Calculated properties

- BInO3 [R3]: G₀W₀@r2SCAN (with r2SCAN's spin-orbit coupling added) calculated minimum direct band gap (G0W0+SOC) 5.14 eV, calculated G0W0+SOC direct–fundamental gap difference 0.34 eV
- Li3In7P8 [I-4m2]: G₀W₀@r2SCAN (with r2SCAN's spin-orbit coupling added) calculated minimum direct band gap (G0W0+SOC) 1.44 eV, calculated G0W0+SOC direct–fundamental gap difference 0.00 eV
- ZnAl6As4Se4 [I-42m]: G₀W₀@r2SCAN (with r2SCAN's spin-orbit coupling added) calculated minimum direct band gap (G0W0+SOC) 2.91 eV, calculated G0W0+SOC direct–fundamental gap difference 0.00 eV
- CSi [I-43d]: G₀W₀@r2SCAN calculated minimum direct band gap (G0W0+SOC) 1.53 eV, calculated G0W0+SOC direct–fundamental gap difference 0.00 eV
- beta-O2Sb [C2/c]: G₀W₀@r2SCAN (with r2SCAN's spin-orbit coupling added) calculated minimum direct band gap (G0W0+SOC) 4.29 eV, calculated G0W0+SOC direct–fundamental gap difference 0.09 eV
- HfO4Sn [P2_12_12]: G₀W₀@r2SCAN (with r2SCAN's spin-orbit coupling added) calculated minimum direct band gap (G0W0+SOC) 5.34 eV, calculated G0W0+SOC direct–fundamental gap difference 0.03 eV
- N2Na2Ti [Ibam]: G₀W₀@r2SCAN calculated minimum direct band gap (G0W0+SOC) 3.62 eV, calculated G0W0+SOC direct–fundamental gap difference 0.21 eV
- HfO8PbTi2 [C2/c]: G₀W₀@r2SCAN (with r2SCAN's spin-orbit coupling added) calculated minimum direct band gap (G0W0+SOC) 3.74 eV, calculated G0W0+SOC direct–fundamental gap difference 0.04 eV
- Cd2Hg2MgSe5 [I-4m2]: G₀W₀@r2SCAN (with r2SCAN's spin-orbit coupling added) calculated minimum direct band gap (G0W0+SOC) 0.98 eV, calculated G0W0+SOC direct–fundamental gap difference 0.00 eV
- I2Sn2Te [R-3m]: G₀W₀@r2SCAN (with r2SCAN's spin-orbit coupling added) calculated minimum direct band gap (G0W0+SOC) 1.22 eV, calculated G0W0+SOC direct–fundamental gap difference 0.00 eV
- BaPdS2 [I41/amd]: G₀W₀@r2SCAN (with r2SCAN's spin-orbit coupling added) calculated minimum direct band gap (G0W0+SOC) 1.94 eV, calculated G0W0+SOC direct–fundamental gap difference 0.17 eV
- As2S9 [R32]: G₀W₀@r2SCAN (with r2SCAN's spin-orbit coupling added) calculated minimum direct band gap (G0W0+SOC) 4.01 eV, calculated G0W0+SOC direct–fundamental gap difference 0.07 eV
- CdHg2S3 [Cc]: G₀W₀@r2SCAN (with r2SCAN's spin-orbit coupling added) calculated minimum direct band gap (G0W0+SOC) 0.80 eV, calculated G0W0+SOC direct–fundamental gap difference 0.00 eV
- IrSnTe [P2_1/c]: G₀W₀@r2SCAN (with r2SCAN's spin-orbit coupling added) calculated minimum direct band gap (G0W0+SOC) 1.11 eV, calculated G0W0+SOC direct–fundamental gap difference 0.28 eV
- Cs2O7W2 [P-1]: G₀W₀@r2SCAN (with r2SCAN's spin-orbit coupling added) calculated minimum direct band gap (G0W0+SOC) 7.54 eV, calculated G0W0+SOC direct–fundamental gap difference 0.08 eV
- Na3BiO3 [I-43m]: G₀W₀@r2SCAN (with r2SCAN's spin-orbit coupling added) calculated minimum direct band gap (G0W0+SOC) 4.92 eV, calculated G0W0+SOC direct–fundamental gap difference 0.06 eV
- Ag2CdSeSiTe3 [Cm]: G₀W₀@r2SCAN (with r2SCAN's spin-orbit coupling added) calculated minimum direct band gap (G0W0+SOC) 1.14 eV, calculated G0W0+SOC direct–fundamental gap difference 0.00 eV
- Ir2Sb4SnTe [Pnnm]: G₀W₀@r2SCAN (with r2SCAN's spin-orbit coupling added) calculated minimum direct band gap (G0W0+SOC) 0.76 eV, calculated G0W0+SOC direct–fundamental gap difference 0.00 eV
- Ca3MgSnTe5 [R3m]: G₀W₀@r2SCAN (with r2SCAN's spin-orbit coupling added) calculated minimum direct band gap (G0W0+SOC) 1.58 eV, calculated G0W0+SOC direct–fundamental gap difference 0.41 eV
- BiK3O3 [I-43m]: G₀W₀@r2SCAN (with r2SCAN's spin-orbit coupling added) calculated minimum direct band gap (G0W0+SOC) 4.93 eV, calculated G0W0+SOC direct–fundamental gap difference 0.03 eV
- MgCd3Te4 [I-42m]: G₀W₀@r2SCAN (with r2SCAN's spin-orbit coupling added) calculated minimum direct band gap (G0W0+SOC) 2.09 eV, calculated G0W0+SOC direct–fundamental gap difference 0.00 eV
- Cl6Mg3S4Se4W4 [P3]: G₀W₀@r2SCAN (with r2SCAN's spin-orbit coupling added) calculated minimum direct band gap (G0W0+SOC) 2.22 eV, calculated G0W0+SOC direct–fundamental gap difference 0.00 eV
- CsTlI4 [P21/c]: G₀W₀@r2SCAN (with r2SCAN's spin-orbit coupling added) calculated minimum direct band gap (G0W0+SOC) 2.66 eV, calculated G0W0+SOC direct–fundamental gap difference 0.04 eV
- Ca3GeSSe3 [Pmn2_1]: G₀W₀@r2SCAN (with r2SCAN's spin-orbit coupling added) calculated minimum direct band gap (G0W0+SOC) 1.47 eV, calculated G0W0+SOC direct–fundamental gap difference 0.01 eV
- Ba2TiO4 [P21/c]: G₀W₀@r2SCAN (with r2SCAN's spin-orbit coupling added) calculated minimum direct band gap (G0W0+SOC) 6.52 eV, calculated G0W0+SOC direct–fundamental gap difference 0.11 eV
- BeSiN2 [P212121]: G₀W₀@r2SCAN calculated minimum direct band gap (G0W0+SOC) 8.12 eV, calculated G0W0+SOC direct–fundamental gap difference 0.26 eV
- Ag2CsSSe3V [Ama2]: G₀W₀@r2SCAN (with r2SCAN's spin-orbit coupling added) calculated minimum direct band gap (G0W0+SOC) 2.03 eV, calculated G0W0+SOC direct–fundamental gap difference 0.11 eV
- Li2O3Sn [C2/c]: G₀W₀@r2SCAN (with r2SCAN's spin-orbit coupling added) calculated minimum direct band gap (G0W0+SOC) 5.47 eV, calculated G0W0+SOC direct–fundamental gap difference 0.08 eV
- Ga3IO8 [P2]: G₀W₀@r2SCAN (with r2SCAN's spin-orbit coupling added) calculated minimum direct band gap (G0W0+SOC) 2.56 eV, calculated G0W0+SOC direct–fundamental gap difference 0.00 eV
- Be7H4Te5 [P1]: G₀W₀@r2SCAN (with r2SCAN's spin-orbit coupling added) calculated minimum direct band gap (G0W0+SOC) 4.28 eV, calculated G0W0+SOC direct–fundamental gap difference 1.08 eV
- Ag2HgGeSe2S2 [C2]: G₀W₀@r2SCAN (with r2SCAN's spin-orbit coupling added) calculated minimum direct band gap (G0W0+SOC) 1.05 eV, calculated G0W0+SOC direct–fundamental gap difference 0.00 eV
- kyawthuite (BiO4Sb): G₀W₀@r2SCAN (with r2SCAN's spin-orbit coupling added) calculated minimum direct band gap (G0W0+SOC) 4.46 eV, calculated G0W0+SOC direct–fundamental gap difference 0.04 eV